First-principles data

compound	space group	theory	remark	result
La3FeGaS7	P63	r2SCAN	-	upper limit of the phonon spectrum 387 cm-1; maximum longitudinal phonon frequency at the Gamma point 387 cm-1; ⟨ωph⟩ 184 cm-1; Debye temperature from the mean phonon frequency 354 K; largest phonon band gap 31 cm-1; energy of zero-point lattice vibrations 34.3 meV per atom
CuPdF4	P2_1/c	r2SCAN+rVV10	-	upper limit of the phonon spectrum 592 cm-1; maximum longitudinal phonon frequency at the Gamma point 592 cm-1; ⟨ωph⟩ 274 cm-1; Debye temperature from the mean phonon frequency 526 K; largest phonon band gap 24 cm-1; energy of zero-point lattice vibrations 51.0 meV per atom
Pm2O3	Ia-3	r2SCAN	-	upper limit of the phonon spectrum 575 cm-1; maximum longitudinal phonon frequency at the Gamma point 575 cm-1; ⟨ωph⟩ 287 cm-1; Debye temperature from the mean phonon frequency 551 K; largest phonon band gap 36 cm-1; energy of zero-point lattice vibrations 53.4 meV per atom
LiCa3OsO6	R-3c	r2SCAN	-	upper limit of the phonon spectrum 744 cm-1; ⟨ωph⟩ 322 cm-1; Debye temperature from the mean phonon frequency 618 K; largest phonon band gap 114 cm-1; energy of zero-point lattice vibrations 60.0 meV per atom; specific heat cv at 298 K 0.532 J/(g K)
Gd2BiO2	I4/mmm	r2SCAN	may be too low, without LO-TO splitting	upper limit of the phonon spectrum 583 cm-1
Pb2CdO2Cl2	C2/m	r2SCAN+rVV10	-	upper limit of the phonon spectrum 522 cm-1; maximum longitudinal phonon frequency at the Gamma point 522 cm-1; ⟨ωph⟩ 186 cm-1; Debye temperature from the mean phonon frequency 357 K; largest phonon band gap 80 cm-1; energy of zero-point lattice vibrations 34.6 meV per atom
KSrNb2O6F	Immm	r2SCAN	-	upper limit of the phonon spectrum 949 cm-1; ⟨ωph⟩ 321 cm-1; Debye temperature from the mean phonon frequency 616 K; largest phonon band gap 65 cm-1; energy of zero-point lattice vibrations 59.7 meV per atom; specific heat cv at 298 K 0.513 J/(g K)
orthorhombic Ca3AsN	-	r2SCAN	-	upper limit of the phonon spectrum 502 cm-1; ⟨ωph⟩ 214 cm-1; Debye temperature from the mean phonon frequency 410 K; largest phonon band gap 0 cm-1; energy of zero-point lattice vibrations 39.7 meV per atom; specific heat cv at 298 K 0.535 J/(g K)
MgMnMo2N4	P2/c	r2SCAN	-	upper limit of the phonon spectrum 770 cm-1; ⟨ωph⟩ 416 cm-1; Debye temperature from the mean phonon frequency 798 K; largest phonon band gap 0 cm-1; energy of zero-point lattice vibrations 77.4 meV per atom; specific heat cv at 298 K 0.433 J/(g K)
TlBiS2 (thallium bismuth sulfide)	R-3m	r2SCAN+rVV10	-	upper limit of the phonon spectrum 249 cm-1; ⟨ωph⟩ 118 cm-1; Debye temperature from the mean phonon frequency 226 K; largest phonon band gap 0 cm-1; energy of zero-point lattice vibrations 21.9 meV per atom; specific heat cv at 298 K 0.202 J/(g K)
Ca5Si3	I4/mcm	r2SCAN	may be too low, without LO-TO splitting	upper limit of the phonon spectrum 387 cm-1
ScGaO3	R-3	r2SCAN	-	upper limit of the phonon spectrum 718 cm-1; maximum longitudinal phonon frequency at the Gamma point 718 cm-1; ⟨ωph⟩ 372 cm-1; Debye temperature from the mean phonon frequency 713 K; largest phonon band gap 0 cm-1; energy of zero-point lattice vibrations 69.1 meV per atom